First-principles data

When Pt4Hf2Mg2SbAs3 (C2) is calculated with PET-OMAD-S (machine-learned potential), the shear modulus (VRH average) is 37.12 GPa, the Young's modulus E in the Hill approximation is 100.7 GPa, the maximum zone-centre vibrational frequency of the computational cell is 273.1 cm⁻¹, the alloy formation enthalpy from the I-42d parent compounds MgHfPt2Sb2 and MgHfPt2As2 is 9.168 meV/atom, the VRH Poisson's ratio is 0.356 and the speed of sound (longitudinal, polycrystalline) is 3.908 km/s.

We ran SevenNet-l3i5 (machine-learned potential) on InPbCsBr6 (P312) and found that its shear modulus (VRH average) is 3.39 GPa, its Young's modulus E in the Hill approximation is 8.89 GPa, its elastic modulus C11 is 17.93 GPa, its elastic modulus C12 is 10.98 GPa, its elastic modulus C13 is 5.03 GPa and its elastic modulus C33 is 6.55 GPa.

We ran MACE-MPA-0 (machine-learned potential) on AlPd3Ag5 (Imm2) and found that its shear modulus (VRH average) is 31.75 GPa, its Young's modulus E in the Hill approximation is 86.40 GPa, its maximum zone-centre vibrational frequency of the computational cell is 191.6 cm⁻¹, its alloy formation enthalpy from the I4/mmm parent compounds Pd8Al and Ag8Al is -63.62 meV/atom, its VRH Poisson's ratio is 0.360 and its speed of sound (longitudinal, polycrystalline) is 3.844 km/s.

We ran GGA-PBEsol on SrCF (C2/m) and found that its shear modulus (VRH average) is 14.00 GPa, its Young's modulus E in the Hill approximation is 38.79 GPa, its VRH Poisson's ratio is 0.385, its speed of sound (longitudinal, polycrystalline) is 4.441 km/s and its S-wave velocity of the polycrystalline material is 1.918 km/s.

We ran PET-MAD-S 1.6 (machine-learned potential) on InScTe2 (R-3m) and found that its shear modulus (VRH average) is 24.75 GPa, its Young's modulus E in the Hill approximation is 60.09 GPa, its elastic modulus C11 is 67.40 GPa, its elastic modulus C12 is 15.83 GPa, its elastic modulus C13 is 22.69 GPa and its elastic modulus C33 is 57.70 GPa.

When RbKMgH4 (I4mm) is calculated with PET-MAD-S 1.6 (machine-learned potential), the shear modulus (VRH average) is 19.36 GPa, the Young's modulus E in the Hill approximation is 44.99 GPa, the elastic modulus C11 is 50.04 GPa, the elastic modulus C12 is 11.70 GPa, the elastic modulus C13 is 8.96 GPa and the elastic modulus C33 is 41.54 GPa.

We ran SevenNet-0 (machine-learned potential) on Ni4Co3Fe3 (P3m1) and found that its shear modulus (VRH average) is 55.74 GPa, its Young's modulus E in the Hill approximation is 147.7 GPa, its elastic modulus C11 is 192.8 GPa, its elastic modulus C12 is 97.96 GPa, its elastic modulus C13 is 93.63 GPa and its elastic modulus C33 is 340.7 GPa.

We ran rigid-ion Morse (force field) on ZrCaSiGeO7 (P1) and found that its shear modulus (VRH average) is 66.08 GPa, its Young's modulus E in the Hill approximation is 173.6 GPa, its maximum zone-centre vibrational frequency of the computational cell is 971.1 cm⁻¹, its VRH Poisson's ratio is 0.314, its speed of sound (longitudinal, polycrystalline) is 7.845 km/s and its S-wave velocity of the polycrystalline material is 4.087 km/s.

When Ru5Ni3Ir3Co (Imm2) is calculated with PET-OMat-S (machine-learned potential), the shear modulus (VRH average) is 129.1 GPa, the Young's modulus E in the Hill approximation is 331.9 GPa, the maximum zone-centre vibrational frequency of the computational cell is 241.4 cm⁻¹, the alloy formation enthalpy from the Immm parent compounds Ru5Ir6Co and Ru5Ni6Co is -4.972 meV/atom, the VRH Poisson's ratio is 0.286 and the speed of sound (longitudinal, polycrystalline) is 5.551 km/s.

When Cs2HfBr2Cl3I (Fmm2) is calculated with PET-OMat-S+D3(BJ) (machine-learned potential), the shear modulus (VRH average) is 5.82 GPa, the Young's modulus E in the Hill approximation is 14.90 GPa, the maximum zone-centre vibrational frequency of the computational cell is 297.1 cm⁻¹, the alloy formation enthalpy from the I4mm parent compounds Cs2HfBr5I and Cs2HfCl5I is 2.576 meV/atom, the VRH Poisson's ratio is 0.280 and the speed of sound (longitudinal, polycrystalline) is 2.094 km/s.

When IrCs4S3O (P1) is calculated with SevenNet-0 (machine-learned potential) (remark: not the ground state), the shear modulus (VRH average) is 6.10 GPa, the Young's modulus E in the Hill approximation is 15.80 GPa, the maximum zone-centre vibrational frequency of the computational cell is 669.2 cm⁻¹, the alloy formation enthalpy from the C2/m parent compounds Cs4IrO4 and Cs4IrS4 is 46.71 meV/atom, the VRH Poisson's ratio is 0.295 and the speed of sound (longitudinal, polycrystalline) is 2.148 km/s.

We ran SevenNet-l3i5+D3(BJ) (machine-learned potential) on BiIrS (Pca2_1) and found that its shear modulus (VRH average) is 49.19 GPa, its Young's modulus E in the Hill approximation is 131.4 GPa, its VRH Poisson's ratio is 0.335, its speed of sound (longitudinal, polycrystalline) is 3.995 km/s, its S-wave velocity of the polycrystalline material is 1.989 km/s and its Debye temperature derived from elastic moduli is 247.8 K.

We ran PET-OMat-S (machine-learned potential) on Al2AgCuPtRhTi2 (I-4) and found that its shear modulus (VRH average) is 36.89 GPa, its Young's modulus E in the Hill approximation is 102.5 GPa, its maximum zone-centre vibrational frequency of the computational cell is 312.4 cm⁻¹, its alloy formation enthalpy from the P-4m2 parent compounds Ti2RhPtCu2Al2 and Ti2RhPtAg2Al2 is 1.929 meV/atom and its VRH Poisson's ratio is 0.389.

When AuIr2LuY2Mg3 (Amm2) is calculated with PET-MAD-S 1.6 (machine-learned potential), the shear modulus (VRH average) is 33.68 GPa, the Young's modulus E in the Hill approximation is 89.71 GPa, the maximum zone-centre vibrational frequency of the computational cell is 306.3 cm⁻¹, the alloy formation enthalpy from the P-62m parent compounds Mg3Y3Ir2Au and Mg3Lu3Ir2Au is -2.088 meV/atom, the VRH Poisson's ratio is 0.332 and the speed of sound (longitudinal, polycrystalline) is 3.853 km/s.

When TlHg2CsTe2Se2 (C2) is calculated with GGA-PBEsol, the shear modulus (VRH average) is 6.11 GPa, the Young's modulus E in the Hill approximation is 15.91 GPa, the maximum zone-centre vibrational frequency of the computational cell is 232.7 cm⁻¹, the optical transition energy (median) is 3.275 eV, the alloy formation enthalpy from the I222 parent compounds CsHg2TlTe4 and CsHg2TlSe4 is 7.105 meV/atom and the VRH Poisson's ratio is 0.301.

When chalcopyrite GaCuSe2 is calculated with r²SCAN, the shear modulus (VRH average) is 32.39 GPa, the Young's modulus E in the Hill approximation is 84.24 GPa, the elastic modulus C11 is 97.49 GPa, the elastic modulus C12 is 56.19 GPa, the elastic modulus C13 is 56.94 GPa and the elastic modulus C33 is 98.03 GPa.

We ran PET-MAD-S 1.6 (machine-learned potential) on SnRh2Ti (I4/mmm) and found that its shear modulus (VRH average) is 67.84 GPa, its Young's modulus E in the Hill approximation is 180.1 GPa, its elastic modulus C11 is 233.1 GPa, its elastic modulus C12 is 146.8 GPa, its elastic modulus C13 is 131.8 GPa and its elastic modulus C33 is 281.4 GPa.

We ran SevenNet-0 (machine-learned potential) on ZnGeWO6 (P-31c) and found that its shear modulus (VRH average) is 75.24 GPa, its Young's modulus E in the Hill approximation is 198.9 GPa, its elastic modulus C11 is 285.6 GPa, its elastic modulus C12 is 163.9 GPa, its elastic modulus C13 is 130.5 GPa and its elastic modulus C33 is 261.1 GPa.

We ran MACE-MPA-0 (machine-learned potential) on AlGa8Ni6 (R-3) and found that its shear modulus (VRH average) is 67.38 GPa, its Young's modulus E in the Hill approximation is 171.5 GPa, its elastic modulus C11 is 206.6 GPa, its elastic modulus C12 is 79.99 GPa, its elastic modulus C13 is 70.86 GPa and its elastic modulus C33 is 283.6 GPa.

We ran MACE-MPA-0 (machine-learned potential) on ZnFe5 (Cmmm) and found that its shear modulus (VRH average) is 69.63 GPa, its Young's modulus E in the Hill approximation is 184.1 GPa, its VRH Poisson's ratio is 0.322, its speed of sound (longitudinal, polycrystalline) is 5.809 km/s, its S-wave velocity of the polycrystalline material is 2.977 km/s and its Debye temperature derived from elastic moduli is 432.0 K.

We ran PET-OMat-S (machine-learned potential) on ordered Mg0.75Zn0.25Se (P-43m) and found that its shear modulus (VRH average) is 18.57 GPa, its Young's modulus E in the Hill approximation is 49.24 GPa, its elastic modulus C11 is 62.61 GPa, its elastic modulus C12 is 39.36 GPa, its elastic modulus C44 is 25.42 GPa and its VRH Poisson's ratio is 0.326.

We ran GGA-PBEsol on Mg2AgInSe4 (Cm) and found that its shear modulus (VRH average) is 13.39 GPa, its Young's modulus E in the Hill approximation is 36.59 GPa, its VRH Poisson's ratio is 0.366, its speed of sound (longitudinal, polycrystalline) is 3.721 km/s, its S-wave velocity of the polycrystalline material is 1.711 km/s and its Debye temperature derived from elastic moduli is 192.2 K.

When Mg2Sn2GeO8 (C2/m) is calculated with MACE-MPA-0 (machine-learned potential), the shear modulus (VRH average) is 36.52 GPa, the Young's modulus E in the Hill approximation is 96.90 GPa, the VRH Poisson's ratio is 0.327, the speed of sound (longitudinal, polycrystalline) is 5.274 km/s, the S-wave velocity of the polycrystalline material is 2.675 km/s and the Debye temperature derived from elastic moduli is 388.0 K.

When Al4CoIr2 (R-3m) is calculated with SevenNet-l3i5 (machine-learned potential), the shear modulus (VRH average) is 44.11 GPa, the Young's modulus E in the Hill approximation is 122.1 GPa, the elastic modulus C11 is 244.1 GPa, the elastic modulus C12 is 150.5 GPa, the elastic modulus C13 is 134.0 GPa and the elastic modulus C33 is 260.8 GPa.

When Sn2ZrSSe5 (Cm) is calculated with PET-OMAD-S+D3(BJ) (machine-learned potential), the shear modulus (VRH average) is 23.86 GPa, the Young's modulus E in the Hill approximation is 60.30 GPa and the VRH Poisson's ratio is 0.264.

When GdBiO3 (Cm) is calculated with r²SCAN, the shear modulus (VRH average) is 28.19 GPa, the Young's modulus E in the Hill approximation is 73.33 GPa, the largest single-site spin moment (m_max) is 6.906 μ_B and the VRH Poisson's ratio is 0.301.

When Zn2HgSSe2 (P1) is calculated with Stillinger-Weber (force field), the shear modulus (VRH average) is 27.14 GPa, the Young's modulus E in the Hill approximation is 72.04 GPa, the VRH Poisson's ratio is 0.327, the speed of sound (longitudinal, polycrystalline) is 4.145 km/s, the S-wave velocity of the polycrystalline material is 2.101 km/s and the Debye temperature derived from elastic moduli is 244.9 K.

We ran MACE-MPA-0 (machine-learned potential) on Au8Pt4La (I4/mmm) and found that its shear modulus (VRH average) is 28.20 GPa, its Young's modulus E in the Hill approximation is 78.64 GPa, its elastic modulus C11 is 198.9 GPa, its elastic modulus C12 is 91.47 GPa, its elastic modulus C13 is 94.12 GPa and its elastic modulus C33 is 163.2 GPa.

When ZnAg2Pt6 (Fmmm) is calculated with MACE-MPA-0 (machine-learned potential), the shear modulus (VRH average) is 55.50 GPa, the Young's modulus E in the Hill approximation is 150.7 GPa, the maximum zone-centre vibrational frequency of the computational cell is 169.5 cm⁻¹, the VRH Poisson's ratio is 0.357, the speed of sound (longitudinal, polycrystalline) is 3.839 km/s and the S-wave velocity of the polycrystalline material is 1.810 km/s.

When InCu2LaGe (P4/nmm) is calculated with PET-OMAD-S (machine-learned potential), the shear modulus (VRH average) is 39.85 GPa, the Young's modulus E in the Hill approximation is 103.0 GPa, the elastic modulus C11 is 127.9 GPa, the elastic modulus C12 is 59.93 GPa, the elastic modulus C13 is 59.69 GPa and the elastic modulus C33 is 129.8 GPa.

We ran MACE-MPA-0+D3(BJ) (machine-learned potential) on Ga2In6Te3Se3S2 (Cm) and found that its shear modulus (VRH average) is 14.68 GPa, its Young's modulus E in the Hill approximation is 37.07 GPa, its maximum zone-centre vibrational frequency of the computational cell is 264.4 cm⁻¹, its alloy formation enthalpy from the R3m parent compounds In3GaSe3S and In3GaTe3S is 2.247 meV/atom and its VRH Poisson's ratio is 0.263.

We ran MACE-MPA-0 (machine-learned potential) on ordered YGa1.5Al1.5 (R-3m) and found that its shear modulus (VRH average) is 39.45 GPa, its Young's modulus E in the Hill approximation is 99.32 GPa, its elastic modulus C11 is 108.8 GPa, its elastic modulus C12 is 38.45 GPa, its elastic modulus C13 is 48.73 GPa and its elastic modulus C33 is 133.3 GPa.